First-principles data

Calculations on the (21-31) surface of Ba3Pt7Ag8 (P-62m) with r2SCAN yield a surface energy γ of 1.13 J m⁻².
With HSE06, we obtain for monoclinic Rb₂Zn₂O₃ (P2₁/c, #14) an E_form of -1.31 eV/atom.